Calculated properties

## Sc4Pt3Sn (Pmm2)
r2SCAN meta-GGA results
volume: 19.8 Å³/atom

## rhombohedral Be3ZnTe3S (R3m)
B1WC results
volume: 21.2 Å³/atom